{"formula": "Mg3 Sn3 Ta2 Zn3 Zr1", "sg": "P-1, No. 2", "xc": "r2SCAN", "compression modulus [GPa]": 97}
{"formula": "Ag1 Al1 Se1 Te1", "sg": "I212121, No. 24", "xc": "PET-OMat-S+D3(BJ) (machine-learned potential)", "compression modulus [GPa]": 52}
{"formula": "O2 Sc2 Sn1", "sg": "I4/mmm, No. 139", "xc": "LDA", "compression modulus [GPa]": 85}
{"formula": "V5 W3", "sg": "Cmmm, No. 65", "xc": "r2SCAN", "compression modulus [GPa]": 239}
{"formula": "Al4 Ga5 In1 P6 Sb4", "sg": "C2, No. 5", "xc": "SevenNet-0+D3(BJ) (machine-learned potential)", "compression modulus [GPa]": 67}
{"formula": "MnCoPtGa", "sg": "F-43m", "xc": "PET-OMat-S (machine-learned potential)", "compression modulus [GPa]": 165}
{"formula": "Ag3InAl2Se6", "sg": "I-4", "xc": "PET-MAD-S 1.6+D3(BJ) (machine-learned potential)", "compression modulus [GPa]": 55}
{"formula": "Nb9 Ta2", "sg": "C2/m, No. 12", "xc": "PET-OMat-S (machine-learned potential)", "compression modulus [GPa]": 171}
{"formula": "Mg1 Ru5 Y6", "sg": "Immm, No. 71", "xc": "MACE-MPA-0 (machine-learned potential)", "compression modulus [GPa]": 94}
{"formula": "Pt2 S6 Se1 Te1 Ti2", "sg": "P1, No. 1", "xc": "MACE-MPA-0+D3(BJ) (machine-learned potential)", "compression modulus [GPa]": 47}
{"formula": "Ag3 Ba2 S2 Se2", "sg": "I4/mmm, No. 139", "xc": "r2SCAN", "compression modulus [GPa]": 46}
{"formula": "Ga4 Ge2 La1 Rh1", "sg": "P4/mmm, No. 123", "xc": "PBEsol", "compression modulus [GPa]": 94}
{"formula": "Ag1 Au1 Mg1 Y1", "sg": "F-43m, No. 216", "xc": "SevenNet-0 (machine-learned potential)", "compression modulus [GPa]": 72}
{"formula": "Co1 Fe1 Mn1 Pt1", "sg": "P4mm, No. 99", "xc": "PBEsol", "compression modulus [GPa]": 178}
{"formula": "Sc4 Y1", "sg": "I4/mmm, No. 139", "xc": "PBEsol", "compression modulus [GPa]": 51}
{"formula": "Al1 Mg2 Rh2", "sg": "P4/mbm, No. 127", "xc": "PBEsol", "compression modulus [GPa]": 114}
{"formula": "Mg1 Mn1 N1 Ni2", "sg": "P4/mmm, No. 123", "xc": "PBEsol", "compression modulus [GPa]": 171}
{"formula": "Mg5Zr4", "sg": "I4/mmm", "xc": "r2SCAN", "compression modulus [GPa]": 61}
{"formula": "Ge1 K2 Rb2 Si1 Zn2", "sg": "Amm2, No. 38", "xc": "SevenNet-0+D3(BJ) (machine-learned potential)", "compression modulus [GPa]": 15}
{"formula": "Se3 Tl2 Zr1", "sg": "P21/m, No. 11", "xc": "PET-OMAD-S (machine-learned potential)", "compression modulus [GPa]": 30}
{"formula": "Br1 Cl3 Ta1", "sg": "C2/m, No. 12", "xc": "HSE06+D3", "compression modulus [GPa]": 13}
{"formula": "HfNb2Pd15Si3", "sg": "Cmmm", "xc": "PBEsol", "compression modulus [GPa]": 203}
{"formula": "Fe2 Ni6 Pd1", "sg": "C2/m, No. 12", "xc": "MACE-MPA-0 (machine-learned potential)", "compression modulus [GPa]": 197}
{"formula": "Ru2 Si4 Zr3", "sg": "C2/m, No. 12", "xc": "PBEsol", "compression modulus [GPa]": 172}
{"formula": "Ga1 In1 S5 Te1", "sg": "P1, No. 1", "xc": "PBEsol", "remark": "doubtful: it relaxed to a cell whose proportions differ from the given one's by over 8%", "compression modulus [GPa]": 16}
{"formula": "wurtzite gallium arsenide", "sg": "P63mc, No. 186", "xc": "r2SCAN", "compression modulus [GPa]": 72, "expt.": "GaAs (zincblende, F-43m): bulk modulus 75.5 GPa (300 K)"}
{"formula": "Br1 Cs1 Fe1 I2", "sg": "C2/m, No. 12", "xc": "PBEsol", "compression modulus [GPa]": 8}
{"formula": "Ta2W2C3Si", "sg": "C2/m", "xc": "PBEsol", "compression modulus [GPa]": 206}
{"formula": "Cd3 Ga3 V1", "sg": "R-3m, No. 166", "xc": "PBEsol", "compression modulus [GPa]": 89}
{"formula": "Co2 In1 Ni2 Sb2 Sn1", "sg": "Pmm2, No. 25", "xc": "HSE06", "compression modulus [GPa]": 129}
{"formula": "Cl6 Cs1 In1 Zn1", "sg": "P312, No. 149", "xc": "PBEsol", "compression modulus [GPa]": 19}
{"formula": "Mn7 Nb6", "sg": "R-3m, No. 166", "xc": "PET-OMat-S (machine-learned potential)", "compression modulus [GPa]": 179}